Simulation summary

At the r2SCAN meta-GGA level, Sr$_2$ZnF$_2$(105) surface in I4/mmm shows a surface formation energy of 0.58 J m⁻².
At the Boltzmann equation in the hybrid HSE06 level, Tl$_2$CdSiTe$_4$ in I-42m (temperature: 300) shows a mode-averaged relative phonon linewidth ⟨Γ/ω⟩ (HSE06 + BTE, 300 K) of 19.75 %.